Task: estimate the DFT (r2SCAN) result for La substituting for Y (next to 6 Zn) in YZnSn (P63/mmc) (1 in 12).
Answer: electronic DOS in a window of about ±0.4 eV centered on the Fermi energy 0.176 states/eV per atom